Calculated properties

PBEsol on HSE06 geometries run on wurtzite AlN, nickel dopant on an aluminum site (Ni_Al), charge -1, spin 1, about Cs symmetry, nucleus: Al with 4 N at 1.85 to 1.92 Å, 3.06 Å from the atom with the most spin (remark: the isotropic part lacks core polarization) finished: isotropic hyperfine parameter a for ²⁷Al = -2.67 MHz, axial part b of the aluminum-27 hyperfine interaction (A∥ = A_iso + 2b) = 0.48 MHz
PBEsol on HSE06 geometries run on α-Al2O3, rhodium interstitial (Rh_i), charge 0, spin 1/2, about C1 symmetry, nucleus: Al with 5 O at 1.78 to 2.20 Å and 1 Rh at 2.16 Å, 2.16 Å from the atom with the most spin (remark: the isotropic part lacks core polarization) finished: isotropic hyperfine parameter a for ²⁷Al = -49.9 MHz, axial part b of the aluminum-27 hyperfine interaction (A∥ = A_iso + 2b) = -0.47 MHz